With r²SCAN, we obtain for N diffusing interstitially in hexagonal La$_{2}$O$_{3}$ (path: the lowest for long-range travel within one plane, charge -3) (remark: a rival form or path lies close; not checked against measurements) a migration barrier at a hydrostatic volumetric strain of -1.5% of 1.434 eV, a migration barrier at a hydrostatic volumetric strain of +1.5% of 0.993 eV, a migration barrier E$_{m}$ (ε$_{biaxial}$ = -2%, (001) plane) of 1.016 eV, a migration barrier E$_{m}$ (ε$_{biaxial}$ = +2%, (001) plane) of 1.355 eV, an activation energy for migration in the most favorable orientation, uniaxially stressed along [100] to -1% strain of 1.135 eV and an activation energy for migration in the most favorable orientation, uniaxially stressed along [100] to +1% strain of 1.152 eV.
Calculations on diffusion of the In$_{\mathrm{Zn}}$-V$_{\mathrm{Zn}}$ complex in ZnO (path: the lowest for long-range travel within one plane, charge -1) with r²SCAN (remark: a rival form or path lies close; not checked against measurements) yield a migration barrier at a hydrostatic volumetric strain of -1.5% of 1.223 eV, a migration barrier at a hydrostatic volumetric strain of +1.5% of 1.163 eV, a migration barrier E$_{m}$ (ε$_{biaxial}$ = -2%, (001) plane) of 1.105 eV, a migration barrier E$_{m}$ (ε$_{biaxial}$ = +2%, (001) plane) of 1.256 eV, an activation energy for migration in the most favorable orientation, uniaxially stressed along [100] to -1% strain of 1.177 eV and an activation energy for migration in the most favorable orientation, uniaxially stressed along [100] to +1% strain of 1.199 eV.
With r²SCAN, we obtain for In diffusing interstitially in anatase TiO$_{2}$ (path: the lowest for long-range travel, charge +3) (remark: a rival form or path lies close; not checked against measurements) a migration barrier at a hydrostatic volumetric strain of -1.5% of 0.806 eV, a migration barrier at a hydrostatic volumetric strain of +1.5% of 1.005 eV, a migration barrier E$_{m}$ (ε$_{biaxial}$ = -2%, (001) plane) of 0.725 eV, a migration barrier E$_{m}$ (ε$_{biaxial}$ = +2%, (001) plane) of 1.096 eV, an activation energy for migration in the most favorable orientation, uniaxially stressed along [100] to -1% strain of 0.731 eV and an activation energy for migration in the most favorable orientation, uniaxially stressed along [100] to +1% strain of 0.819 eV.
With r²SCAN, we obtain for Cr diffusing interstitially in ZnGaInO$_{4}$ [#10] (with its cations ordered, path: the lowest for long-range travel along one line, charge +3) (remark: depends on the cell's size; a rival form or path lies close; the supercell may bias an open shell's anisotropy; not checked against measurements) a migration barrier at a hydrostatic volumetric strain of -1.5% of 1.262 eV, a migration barrier at a hydrostatic volumetric strain of +1.5% of 1.312 eV, a migration barrier E$_{m}$ (ε$_{biaxial}$ = -2%, (001) plane) of 1.707 eV, a migration barrier E$_{m}$ (ε$_{biaxial}$ = +2%, (001) plane) of 0.924 eV, an E$_{m}$ under [100] uniaxial stress at -1% strain of 1.391 eV and an E$_{m}$ under [100] uniaxial stress at +1% strain of 1.185 eV.
Calculations on Ag migration by the interstitial mechanism in monoclinic HfO2 [P21/c] (path: the lowest for long-range travel, charge +1) with r²SCAN (remark: a rival form or path lies close; not checked against measurements) yield a migration barrier at a hydrostatic volumetric strain of -1.5% of 2.720 eV, a migration barrier at a hydrostatic volumetric strain of +1.5% of 2.497 eV, a migration barrier E$_{m}$ (ε$_{biaxial}$ = -2%, (001) plane) of 2.888 eV, an E$_{m}$ under [100] uniaxial stress at -1% strain of 2.650 eV and an E$_{m}$ under [100] uniaxial stress at +1% strain of 2.576 eV.
With r²SCAN, we obtain for Ag migration by the interstitial mechanism in α-Al2O3 [R-3c] (path: the lowest for long-range travel within one plane, charge +1) (remark: a rival form or path lies close; not checked against measurements) a migration barrier at a hydrostatic volumetric strain of -1.5% of 1.493 eV, a migration barrier at a hydrostatic volumetric strain of +1.5% of 1.499 eV, a migration barrier E$_{m}$ (ε$_{biaxial}$ = -2%, (001) plane) of 1.517 eV, a migration barrier E$_{m}$ (ε$_{biaxial}$ = +2%, (001) plane) of 1.371 eV, an activation energy for migration in the most favorable orientation, uniaxially stressed along [100] to -1% strain of 1.434 eV and an activation energy for migration in the most favorable orientation, uniaxially stressed along [100] to +1% strain of 1.413 eV.
Calculations on Mg diffusing interstitially in cubic BAs (path: the lowest for long-range travel, charge +2) with r²SCAN (remark: not checked against measurements) yield a migration barrier at a hydrostatic volumetric strain of -1.5% of 2.155 eV, a migration barrier at a hydrostatic volumetric strain of +1.5% of 2.047 eV, an E$_{m}$ at -2% biaxial (001) in-plane strain, most favourable orientation of 2.204 eV, an E$_{m}$ at +2% biaxial (001) in-plane strain, most favourable orientation of 1.982 eV, an activation energy for migration in the most favorable orientation, uniaxially stressed along [110] to -1% strain of 2.078 eV and an activation energy for migration in the most favorable orientation, uniaxially stressed along [110] to +1% strain of 2.026 eV.
With r²SCAN, we obtain for diffusion of the La$_{\mathrm{Al}}$-V$_{\mathrm{Al}}$ complex in AlN (path: the lowest for long-range travel within one plane, charge -3) (remark: a rival form or path lies close; not checked against measurements) a migration barrier at a hydrostatic volumetric strain of -1.5% of 3.367 eV, a migration barrier at a hydrostatic volumetric strain of +1.5% of 3.300 eV, a migration barrier E$_{m}$ (ε$_{biaxial}$ = -2%, (001) plane) of 3.096 eV, a migration barrier E$_{m}$ (ε$_{biaxial}$ = +2%, (001) plane) of 3.463 eV, an activation energy for migration in the most favorable orientation, uniaxially stressed along [100] to -1% strain of 3.262 eV and an activation energy for migration in the most favorable orientation, uniaxially stressed along [100] to +1% strain of 3.310 eV.
Calculations on Al diffusing interstitially in CuAu-I ordered In$_{0.5}$Ga$_{0.5}$As [#115] (an ordered alloy, path: the lowest for long-range travel within one plane, charge +3) with r²SCAN (remark: not checked against measurements) yield a migration barrier at a hydrostatic volumetric strain of -1.5% of 1.146 eV, a migration barrier at a hydrostatic volumetric strain of +1.5% of 1.228 eV, a migration barrier E$_{m}$ (ε$_{biaxial}$ = -2%, (001) plane) of 1.095 eV, a migration barrier E$_{m}$ (ε$_{biaxial}$ = +2%, (001) plane) of 1.241 eV, a migration energy at -1% strain under uniaxial stress along [100] of the tetragonal cell, most favorable orientation of 1.164 eV and a migration energy at +1% strain under uniaxial stress along [100] of the tetragonal cell, most favorable orientation of 1.200 eV.
Calculations on N diffusing interstitially in 3C-SiC (path: the lowest for long-range travel, charge 0) with r²SCAN (remark: a rival form or path lies close; not checked against measurements) yield a migration barrier at a hydrostatic volumetric strain of -1.5% of 2.187 eV, a migration barrier at a hydrostatic volumetric strain of +1.5% of 2.316 eV, an E$_{m}$ at -2% biaxial (001) in-plane strain, most favourable orientation of 2.022 eV, an E$_{m}$ at +2% biaxial (001) in-plane strain, most favourable orientation of 2.314 eV, an activation energy for migration in the most favorable orientation, uniaxially stressed along [110] to -1% strain of 2.130 eV and an activation energy for migration in the most favorable orientation, uniaxially stressed along [110] to +1% strain of 2.260 eV.
With GGA-PBEsol, we obtain for O diffusing interstitially in Ru (path: the lowest for long-range travel along one line) (remark: a rival form or path lies close; this method missed its lab check) a migration barrier at a hydrostatic volumetric strain of -1.5% of 1.067 eV, a migration barrier at a hydrostatic volumetric strain of +1.5% of 1.055 eV, a migration barrier E$_{m}$ (ε$_{biaxial}$ = -2%, (001) plane) of 1.751 eV, a migration barrier E$_{m}$ (ε$_{biaxial}$ = +2%, (001) plane) of 0.528 eV, an E$_{m}$ under [100] uniaxial stress at -1% strain of 1.175 eV and an E$_{m}$ under [100] uniaxial stress at +1% strain of 0.948 eV.
With r²SCAN, we obtain for Ag diffusing interstitially in diamond (C) (path: the lowest for long-range travel, charge +1) (remark: a rival form or path lies close; this method missed its lab check) a migration barrier at a hydrostatic volumetric strain of -1.5% of 4.257 eV, a migration barrier at a hydrostatic volumetric strain of +1.5% of 4.251 eV, an E$_{m}$ at -2% biaxial (001) in-plane strain, most favourable orientation of 4.498 eV, an E$_{m}$ at +2% biaxial (001) in-plane strain, most favourable orientation of 4.766 eV, an activation energy for migration in the most favorable orientation, uniaxially stressed along [110] to -1% strain of 4.067 eV and an activation energy for migration in the most favorable orientation, uniaxially stressed along [110] to +1% strain of 4.240 eV.
With GGA-PBEsol, we obtain for C diffusing interstitially in Mo (path: the lowest for long-range travel) (remark: this method missed its lab check) a migration barrier at a hydrostatic volumetric strain of -1.5% of 1.363 eV, a migration barrier at a hydrostatic volumetric strain of +1.5% of 1.315 eV, an E$_{m}$ at -2% biaxial (110) in-plane strain, most favourable orientation of 1.298 eV, an E$_{m}$ at +2% biaxial (110) in-plane strain, most favourable orientation of 1.399 eV, an activation energy for migration in the most favorable orientation, uniaxially stressed along [100] to -1% strain of 1.302 eV and an activation energy for migration in the most favorable orientation, uniaxially stressed along [100] to +1% strain of 1.424 eV.
With GGA-PBEsol, we obtain for B diffusing interstitially in W (path: the lowest for long-range travel) (remark: this method missed its lab check) a migration barrier at a hydrostatic volumetric strain of -1.5% of 1.657 eV, a migration barrier at a hydrostatic volumetric strain of +1.5% of 1.607 eV, an E$_{m}$ at -2% biaxial (110) in-plane strain, most favourable orientation of 1.505 eV, an E$_{m}$ at +2% biaxial (110) in-plane strain, most favourable orientation of 1.622 eV, an activation energy for migration in the most favorable orientation, uniaxially stressed along [100] to -1% strain of 1.544 eV and an activation energy for migration in the most favorable orientation, uniaxially stressed along [100] to +1% strain of 1.700 eV.
Calculations on Be migration by the interstitial mechanism in beta-Ga2O3 [C2/m] (path: the lowest for long-range travel along one line, charge +2) with r²SCAN (remark: not checked against measurements) yield a migration barrier at a hydrostatic volumetric strain of -1.5% of 0.903 eV, a migration barrier at a hydrostatic volumetric strain of +1.5% of 0.843 eV, a migration barrier E$_{m}$ (ε$_{biaxial}$ = -2%, (001) plane) of 1.030 eV, a migration barrier E$_{m}$ (ε$_{biaxial}$ = +2%, (001) plane) of 0.751 eV, an E$_{m}$ under [100] uniaxial stress at -1% strain of 0.876 eV and an E$_{m}$ under [100] uniaxial stress at +1% strain of 0.874 eV.
Calculations on N diffusing interstitially in zinc-blende Si$_{0.5}$Ge$_{0.5}$ (an ordered alloy, path: the lowest for long-range travel, charge -1) with r²SCAN (remark: a rival form or path lies close; not checked against measurements) yield a migration barrier at a hydrostatic volumetric strain of -1.5% of 1.188 eV, a migration barrier at a hydrostatic volumetric strain of +1.5% of 1.202 eV, an E$_{m}$ at -2% biaxial (001) in-plane strain, most favourable orientation of 0.979 eV, an E$_{m}$ at +2% biaxial (001) in-plane strain, most favourable orientation of 1.061 eV, an activation energy for migration in the most favorable orientation, uniaxially stressed along [110] to -1% strain of 1.068 eV and an activation energy for migration in the most favorable orientation, uniaxially stressed along [110] to +1% strain of 1.179 eV.
With r²SCAN, we obtain for Ta migration by the interstitial mechanism in wurtzite GaN [P63mc] (path: the lowest for long-range travel within one plane, charge +2) (remark: a rival form or path lies close; the supercell may bias an open shell's anisotropy; a doubtful electronic state; not checked against measurements) a migration barrier at a hydrostatic volumetric strain of -1.5% of 1.233 eV, a migration barrier at a hydrostatic volumetric strain of +1.5% of 1.159 eV, a migration barrier E$_{m}$ (ε$_{biaxial}$ = +2%, (001) plane) of 0.925 eV, an activation energy for migration in the most favorable orientation, uniaxially stressed along [100] to -1% strain of 1.131 eV and an activation energy for migration in the most favorable orientation, uniaxially stressed along [100] to +1% strain of 1.093 eV.
With r²SCAN, we obtain for diffusion of the Ti$_{\mathrm{Y}}$-V$_{\mathrm{Y}}$ complex in bixbyite Y$_{2}$O$_{3}$ (path: the lowest for long-range travel, charge -2) (remark: a rival form or path lies close; not checked against measurements) a migration barrier at a hydrostatic volumetric strain of -1.5% of 2.815 eV, a migration barrier at a hydrostatic volumetric strain of +1.5% of 2.677 eV, an E$_{m}$ at -2% biaxial (001) in-plane strain, most favourable orientation of 2.615 eV, an E$_{m}$ at +2% biaxial (001) in-plane strain, most favourable orientation of 2.375 eV, an activation energy for migration in the most favorable orientation, uniaxially stressed along [110] to -1% strain of 2.756 eV and an activation energy for migration in the most favorable orientation, uniaxially stressed along [110] to +1% strain of 2.643 eV.
With r²SCAN, we obtain for Cl diffusing interstitially in rhombohedral perovskite AlLaO$_{3}$ (path: the lowest for long-range travel, charge +1) (remark: rough, as the host's stress is far from linear; a rival form or path lies close; depends on the cell's size; not checked against measurements) a migration barrier at a hydrostatic volumetric strain of -1.5% of 1.707 eV, a migration barrier at a hydrostatic volumetric strain of +1.5% of 1.718 eV, a migration barrier E$_{m}$ (ε$_{biaxial}$ = +2%, (001) plane) of 1.954 eV and an activation energy for migration in the most favorable orientation, uniaxially stressed along [100] to -1% strain of 1.748 eV.
With r²SCAN, we obtain for B diffusing interstitially in ordered Hf$_{0.5}$Zr$_{0.5}$O$_{2}$ [#7] (an ordered alloy, path: the lowest for long-range travel along one line, charge +3) (remark: a rival form or path lies close; not checked against measurements) a migration barrier at a hydrostatic volumetric strain of -1.5% of 0.791 eV, a migration barrier at a hydrostatic volumetric strain of +1.5% of 0.841 eV, a migration barrier E$_{m}$ (ε$_{biaxial}$ = -2%, (001) plane) of 0.836 eV, a migration barrier E$_{m}$ (ε$_{biaxial}$ = +2%, (001) plane) of 0.785 eV, an E$_{m}$ under [100] uniaxial stress at -1% strain of 0.815 eV and an E$_{m}$ under [100] uniaxial stress at +1% strain of 0.815 eV.
With r²SCAN, we obtain for H diffusing interstitially in GaAs (path: the lowest for long-range travel, charge -1) (remark: this method missed its lab check) a migration barrier at a hydrostatic volumetric strain of -1.5% of 0.946 eV, a migration barrier at a hydrostatic volumetric strain of +1.5% of 0.943 eV, an E$_{m}$ at -2% biaxial (001) in-plane strain, most favourable orientation of 0.818 eV, an E$_{m}$ at +2% biaxial (001) in-plane strain, most favourable orientation of 0.703 eV, an activation energy for migration in the most favorable orientation, uniaxially stressed along [110] to -1% strain of 0.921 eV and an activation energy for migration in the most favorable orientation, uniaxially stressed along [110] to +1% strain of 0.809 eV.
With r²SCAN, we obtain for diffusion of the La$_{\mathrm{In}}$-V$_{\mathrm{In}}$ complex in bixbyite In$_{2}$O$_{3}$ [#206] (path: the lowest for long-range travel, charge -3) (remark: a rival form or path lies close; not checked against measurements) a migration barrier at a hydrostatic volumetric strain of -1.5% of 2.527 eV, a migration barrier at a hydrostatic volumetric strain of +1.5% of 2.424 eV, an E$_{m}$ at -2% biaxial (001) in-plane strain, most favourable orientation of 2.474 eV, an E$_{m}$ at +2% biaxial (001) in-plane strain, most favourable orientation of 2.283 eV, an activation energy for migration in the most favorable orientation, uniaxially stressed along [110] to -1% strain of 2.496 eV and an activation energy for migration in the most favorable orientation, uniaxially stressed along [110] to +1% strain of 2.441 eV.
Calculations on He diffusing interstitially in α-quartz SiO$_{2}$ (path: the lowest for long-range travel along one line, charge 0) with r²SCAN (remark: a loosely converged saddle; an unconfirmed saddle; not checked against measurements) yield a migration barrier at a hydrostatic volumetric strain of -1.5% of 0.247 eV, a migration barrier at a hydrostatic volumetric strain of +1.5% of 0.243 eV, a migration barrier E$_{m}$ (ε$_{biaxial}$ = -2%, (001) plane) of 0.272 eV, a migration barrier E$_{m}$ (ε$_{biaxial}$ = +2%, (001) plane) of 0.213 eV and an activation energy for migration in the most favorable orientation, uniaxially stressed along [100] to +1% strain of 0.220 eV.
With r²SCAN, we obtain for Ni diffusing interstitially in MgO (path: the lowest for long-range travel, charge 0) (remark: not checked against measurements) a migration barrier at a hydrostatic volumetric strain of -1.5% of 0.546 eV, a migration barrier at a hydrostatic volumetric strain of +1.5% of 0.567 eV, an E$_{m}$ at -2% biaxial (001) in-plane strain, most favourable orientation of 0.460 eV, an E$_{m}$ at +2% biaxial (001) in-plane strain, most favourable orientation of 0.722 eV, an activation energy for migration in the most favorable orientation, uniaxially stressed along [110] to -1% strain of 0.517 eV and an activation energy for migration in the most favorable orientation, uniaxially stressed along [110] to +1% strain of 0.669 eV.